DFT results

Task: estimate the SevenNet-l3i5 (machine-learned potential) result for ordered Zr0.75Ti0.25Bi in P3m1.
Answer: C44 58.30 GPa, ν (Hill average) 0.389, longitudinal sound velocity vl (polycrystalline) 3.176 km/s, transverse sound velocity vt of the polycrystalline aggregate 1.355 km/s and ΘD (elastic) 154.3 K

Q: What does PET-OMat-S (machine-learned potential) give for PbBi2O6 in P-31m?
A: The C44 is 32.19 GPa, the ν (Hill average) is 0.301, the longitudinal sound velocity vl (polycrystalline) is 3.865 km/s, the transverse sound velocity vt of the polycrystalline aggregate is 2.062 km/s and the ΘD (elastic) is 268.0 K.